interstitial sulfur within the layer of free-standing single-layer 2H-WS2 by dielectric-dependent range-separated hybrid r²SCAN (remark: a charge is only barely stable) -> most stable charge state for E_F at midgap 0.00 e, maximum stable defect charge q_max 2 e, smallest stable q (signed) -2 e
hydroxylated monoclinic ZrO2(-111), with 4.5 bridging OH per nm², reaction O-H* + Mo(MeCp)(CO)2(NO) → O-Mo(CO)2(NO)* + MeCpH (Mo(MeCp)(CO)2(NO) = dicarbonyl(methylcyclopentadienyl)(nitrosyl)molybdenum), 1.33 nm² cell, gas at 10 Pa by transition-state theory on optB88-vdW//r²SCAN+rVV10 (remark: r2SCAN+rVV10 missed its lab check on sticking probabilities; with estimated vibrations) -> lg(r_net / s⁻¹) per site, competing pathways excluded, T = 150 °C -0.2, lg(r_net / s⁻¹) per site, competing pathways excluded, T = 250 °C -0.5, lg(r_net / s⁻¹) per site, competing pathways excluded, T = 350 °C -0.7, lg(r_net / s⁻¹) per site, competing pathways excluded, T = 450 °C -0.8
H2 adsorbed on W(110), with half a layer of O in threefold hollows (2×1), coverage 0.88 per nm², intact by r²SCAN+rVV10 (remark: at best metastable, as a reacted form is lower in r2SCAN+rVV10) -> adsorbate net charge from Bader analysis 0.00 e, ΔΦ -0.04 eV
amorphous HfO2 surface with an OH density of 6.7 nm⁻², reaction [CH3S]* + Hf(NMe2)4 → NMe2* + [CH3S]Hf(NMe2)3 (Hf(NMe2)4 = tetrakis(dimethylamido)hafnium) at a full inhibitor layer of methanethiol (bound by MeSH + OH* → CH3S* + H2O; 3.3 per nm²), cell footprint 1.19 nm² by optB88-vdW//r²SCAN+rVV10 (remark: not checked against measurements; one patch of a glass that a learned potential made) -> ΔE, separated reactants → adsorbed products -1.12 eV